Calculated properties

AuHgBr4 (C2/c) / r2SCAN+rVV10 / effective hole mass parallel to b 1.6 m₀ / hole mass along the a-axis 1.9 m₀
Tm10S19 (P4_2/n) / r²SCAN / hole effective mass in the ab plane 0.86 m₀
NbK5O5 (C2/c) / r²SCAN / hole mass along an axis tilted 15° from [10−1] 8.2 m₀
C4H4CoN2O6V2 (C2/c) / r2SCAN+rVV10 / hole effective mass at 10 degrees from the crystallographic c direction 3.7 m₀ / hole effective mass at 10° from the a* axis 13 m₀ / effective hole mass parallel to b 18 m₀
C12H10CdN2O4 (I4_122) / r2SCAN+rVV10 / hole effective mass in the ab plane 7.0 m₀ / c-axis hole effective mass 2.5 m₀
Sc2Cu2Ra4O9 (Fmmm) / r²SCAN / c-axis hole effective mass 1.3 m₀ / hole mass along the a-axis 4.7 m₀ / effective hole mass parallel to b 7.1 m₀
NpLiRbS3 (Cmcm) / r2SCAN+rVV10 / hole mass along the a-axis 2.0 m₀ / c-axis hole effective mass 7.8 m₀
AgRbB2Br8 (R-3) / r2SCAN+rVV10 / hole effective mass in the ab plane 2.0 m₀ / c-axis hole effective mass 9.3 m₀
Ho3TbLi4Te8 (R-3m) / r2SCAN+rVV10 / hole effective mass in the ab plane 0.86 m₀ / c-axis hole effective mass 0.34 m₀
C8H20N2O9 (C2/c) / r2SCAN+rVV10 / effective hole mass parallel to b 1.9 m₀
K3NpO4(O2) (P21/c) / r²SCAN / hole mass along the a-axis 1.0 m₀ / effective hole mass parallel to b 4.3 m₀
NdLi3Se3 (R-3) / r²SCAN / hole effective mass in the ab plane 1.8 m₀ / c-axis hole effective mass 0.42 m₀
Pb2AgCsCl6 (P1) / r2SCAN+rVV10 / hole mass along an axis tilted 16° from [10−1] 0.62 m₀ / hole mass along an axis tilted 4° from [101] 0.74 m₀ / hole effective mass at 16° from the normal to the ac plane 1.3 m₀
indium(III) phosphate (InPO4) (I-4) / r²SCAN / hole effective mass in the ab plane 6.0 m₀ / c-axis hole effective mass 11 m₀
K3Ti2TaO8 (P-3m1) / r²SCAN / hole effective mass in the ab plane 2.4 m₀ / c-axis hole effective mass 2.6 m₀
Tl3ErTm2Te6 (C2/m) / r2SCAN+rVV10 / hole effective mass perpendicular to the ab plane 0.15 m₀ / hole mass along the a-axis 0.28 m₀ / effective hole mass parallel to b 0.28 m₀
Hg2Co3O8 (P-1) / r2SCAN+U / hole effective mass at 15° from the normal to the ac plane 1.6 m₀ / hole mass along an axis tilted 23° from [1−1−1] 2.7 m₀ / hole effective mass mh* at 11° from [100] 16 m₀
Ca2MnPaO6 (P21/c) / r2SCAN+U / hole effective mass perpendicular to the ab plane 0.67 m₀ / effective hole mass parallel to b 6.6 m₀ / hole mass along the a-axis 9.4 m₀
CsCaBiO3 (P21/m) / r2SCAN+rVV10 / effective hole mass parallel to b 0.35 m₀
vanadyl arsenate (VO(AsO4)) (P2_1/c) / r²SCAN / hole effective mass mh* at 13° from [100] 5.8 m₀ / effective hole mass parallel to b 15 m₀ / effective mass of holes at 13° to the ab-plane normal 17 m₀
YAgSe2O8 (R-3) / r²SCAN / hole effective mass in the ab plane 3.8 m₀ / c-axis hole effective mass 47 m₀
AlFrS2 (C2/c) / r2SCAN+rVV10 / c-axis hole effective mass 1.2 m₀ / mh* normal to the bc plane 2.2 m₀
Tl3Mg2Br7 (Cmmm) / r2SCAN+rVV10 / hole mass along the a-axis 1.1 m₀ / effective hole mass parallel to b 1.3 m₀ / c-axis hole effective mass 49 m₀
PbTl6Cl8 (R-3) / r2SCAN+rVV10 / hole effective mass in the ab plane 1.9 m₀ / c-axis hole effective mass 2.1 m₀